alpha-Al$_2$O$_3$ (R$\bar{3}$c), point defect $\mathrm{Ru_{Al}}$, net charge -1 e by DFT (r2SCAN) (remark: such values missed their lab check, which had only other elements) → Al 2p E$_B$(defective) − E$_B$(pristine) in the initial-state picture for an atom 2.6 Å from the defect centre -0.32 eV, initial-state chemical shift of the Al 2p binding energy with respect to the defect-free host, averaged over 3 atoms located 2.8 Å from the center of the defect -0.44 eV, initial-state chemical shift of the Al 2p binding energy with respect to the defect-free host, averaged over 3 atoms located 3.3 Å from the center of the defect -0.52 eV, initial-state chemical shift of the Al 2p binding energy with respect to the defect-free host, averaged over 2 atoms located 3.6 Å from the center of the defect -0.51 eV
wurtzite AlN (P6$_3$mc), point defect $\mathrm{Mg_{Al}}$, net charge -1 e by DFT (r2SCAN) (remark: such values missed their lab check, which had only other elements) → initial-state chemical shift of the Al 2p binding energy with respect to the defect-free host, averaged over 11 atoms located 3.1 Å from the center of the defect -0.60 eV